In2GaAlP4 [No. 156], P3m1 configuration, 30% heteroatomic pairs
functional: PET-OMAD-S (machine-learned potential)
energy relative to the P3m1 order with 20% unlike pairs: -0.855 meV/atom

KLiHI [P4mm], -1.5% biaxial strain in the (100) plane
functional: PBE+D3(BJ)
remark: doubtful
electron effective mass: 0.56 electron masses

Rb2VGe3O9 [No. 176]
functional: r2SCAN
magnetic moment: 0.00 μB per atom

GeSi2N4 [No. 11]
functional: PBE
theoretical band gap: 3.39 eV